DFT results

Crystal & Space group & Method & Remark & Alloy formation enthalpy from the C2/m parent compounds Cs$_{3}$HSe$_{2}$O$_{8}$ and K$_{3}$HSe$_{2}$O$_{8}$ [meV atom⁻¹] \\
\hline
CsK$_{2}$HSe$_{2}$O$_{8}$ & Cm & OFR2 & doubtful: the cell and its end members may not have kept one structure & 11.88 \\